Calculated properties

Q: What does r²SCAN with spin–orbit coupling give for BaYAuSeS2 (#63)?
A: The spin-orbit-induced spin splitting in the valence band is 0.00 meV, the spin-splitting parameter α of the valence band is 0.00 eV Å, the conduction-band spin splitting is 0.00 meV and the spin-splitting coefficient αCB is 0.00 eV Å.

Q: What does r²SCAN with spin–orbit coupling give for Sr3AlP3 (#64)?
A: The spin-orbit-induced spin splitting in the valence band is 0.00 meV, the spin-splitting parameter α of the valence band is 0.00 eV Å, the conduction-band spin splitting is 0.00 meV and the spin-splitting coefficient αCB is 0.00 eV Å.

Q: What does r²SCAN with spin–orbit coupling give for CsNaTeCl6 (P312)?
A: The spin-orbit-induced spin splitting in the valence band is 0.00 meV and the conduction-band spin splitting is 180 meV.

Task: estimate the r²SCAN with spin–orbit coupling result for Pb2RhF7 (#14).
Answer: spin-orbit-induced spin splitting in the valence band 0.00 meV, spin-splitting parameter α of the valence band 0.00 eV Å, conduction-band spin splitting 0.00 meV and spin-splitting coefficient αCB 0.00 eV Å

Task: estimate the r²SCAN with spin–orbit coupling result for MgSc2SnO6 (#146).
Answer: spin-orbit-induced spin splitting in the valence band 18 meV and conduction-band spin splitting 0.00 meV

Task: estimate the r²SCAN with spin–orbit coupling result for C11H12OS2 (#2).
Answer: spin-orbit-induced spin splitting in the valence band 0.00 meV, spin-splitting parameter α of the valence band 0.00 eV Å, conduction-band spin splitting 0.00 meV and spin-splitting coefficient αCB 0.00 eV Å

Task: estimate the r²SCAN with spin–orbit coupling result for Ba2AgN (#160).
Answer: spin-orbit-induced spin splitting in the valence band 110 meV and conduction-band spin splitting 0.00 meV

Q: What does r²SCAN with spin–orbit coupling give for Nb12O29(SeO4) (C2)?
A: The spin-orbit-induced spin splitting in the valence band is 1 meV and the conduction-band spin splitting is 0.00 meV.

Task: estimate the r²SCAN with spin–orbit coupling result for ordered Rb0.5Li0.5Cl (#63).
Answer: spin-orbit-induced spin splitting in the valence band 0.00 meV, spin-splitting parameter α of the valence band 0.00 eV Å, conduction-band spin splitting 0.00 meV and spin-splitting coefficient αCB 0.00 eV Å

Task: estimate the r²SCAN with spin–orbit coupling result for CsYGeBr6 (#149).
Answer: spin-orbit-induced spin splitting in the valence band 76 meV and conduction-band spin splitting 71 meV

Q: What does r²SCAN with spin–orbit coupling give for C5H16N2O11S2U (#2)?
A: The spin-orbit-induced spin splitting in the valence band is 0.00 meV, the spin-splitting parameter α of the valence band is 0.00 eV Å, the conduction-band spin splitting is 0.00 meV and the spin-splitting coefficient αCB is 0.00 eV Å.

Q: What does r²SCAN with spin–orbit coupling give for BiAl(BO3)2 (#5)?
A: The spin-orbit-induced spin splitting in the valence band is 19 meV, the spin-splitting parameter α of the valence band is 0.28 eV Å, the conduction-band spin splitting is 110 meV and the spin-splitting coefficient αCB is 0.57 eV Å.

Task: estimate the r²SCAN with spin–orbit coupling result for In2Si2O7 (#227).
Answer: spin-orbit-induced spin splitting in the valence band 0.00 meV, spin-splitting parameter α of the valence band 0.00 eV Å, conduction-band spin splitting 0.00 meV and spin-splitting coefficient αCB 0.00 eV Å

Task: estimate the r²SCAN with spin–orbit coupling result for K2NaInBr6 (#14).
Answer: spin-orbit-induced spin splitting in the valence band 0.00 meV, spin-splitting parameter α of the valence band 0.00 eV Å, conduction-band spin splitting 0.00 meV and spin-splitting coefficient αCB 0.00 eV Å

Task: estimate the r²SCAN with spin–orbit coupling result for Cs2ZnTiSe4 (#70).
Answer: spin-orbit-induced spin splitting in the valence band 0.00 meV, spin-splitting parameter α of the valence band 0.00 eV Å, conduction-band spin splitting 0.00 meV and spin-splitting coefficient αCB 0.00 eV Å

Task: estimate the r²SCAN with spin–orbit coupling result for LiP (#14).
Answer: spin-orbit-induced spin splitting in the valence band 0.00 meV, spin-splitting parameter α of the valence band 0.00 eV Å, conduction-band spin splitting 0.00 meV and spin-splitting coefficient αCB 0.00 eV Å